Computed values

| Compound | System | Functional | Remark | Result |
|---|---|---|---|---|
| amorphous In-Ga-O with In:Ga = 1:5 | Ga atom (bonded to 5 O; 3.71 Å from the defect) at interstitial H (charge -1; as a hydroxyl; nearest metals Ga at 2.3 Å, Ga at 2.5 Å, Ga at 2.6 Å, Ga at 2.7 Å and Ga at 2.7 Å) | LAK on r2SCAN geometries | such values missed their lab check; a learned potential made the glass; metals trap two of the electrons, and in HSE06 such forms are almost never as stable as charge +1; includes a lasting rearrangement of the glass | C_Q(⁷¹Ga) 9.5 MHz |
| amorphous In-Ga oxide (In:Ga = 1:1) | Ga atom (bonded to 4 O; 3.19 Å from the defect) at interstitial H (charge -1; as a hydroxyl; nearest metals Ga at 2.6 Å, In at 2.6 Å, In at 2.6 Å, Ga at 3.1 Å and In at 3.2 Å) | LAK on r2SCAN geometries | such values missed their lab check; a learned potential made the glass; it may ionize in a larger cell; metals trap two of the electrons, and in HSE06 such forms are almost never as stable as charge +1; includes a lasting rearrangement of the glass | C_Q(⁷¹Ga) -20.6 MHz |
| amorphous oxide with a metal composition of In:Ga:Zn = 1:3:6 | Ga atom (bonded to 4 O; 3.00 Å from the defect) at interstitial H (charge -1; as a hydroxyl; nearest metals Zn at 2.6 Å, Zn at 2.7 Å, Zn at 2.9 Å, Ga at 3.0 Å and In at 3.2 Å) | LAK on r2SCAN geometries | such values missed their lab check; a learned potential made the glass; it may ionize in a larger cell; metals trap two of the electrons, and in HSE06 such forms are almost never as stable as charge +1 | C_Q(⁷¹Ga) 18.1 MHz |
| amorphous InGaZnO4 of low density (5.53 g/cm³) | Ga atom (neighbours O at 1.85, 1.87, 1.91, 1.97 and 2.10 Å; nearest metal Zn at 2.71 Å; 2.73 Å from the defect) at interstitial H (charge +1; as a hydroxyl; nearest metals Zn at 2.4 Å, Ga at 2.7 Å, Zn at 2.8 Å, Ga at 2.8 Å and Zn at 2.9 Å) | LAK on r2SCAN geometries | such values missed their lab check; a learned potential made the glass; the sign means little, as η is near 1 | C_Q(⁷¹Ga) -14.5 MHz; η_Q 0.95 |